Computed values

Task: estimate the PBEsol result for monoclinic AgBeN (P2_1/c).
Answer: mean distance from the Ag site to its 11 nearest neighbours 2.698 Å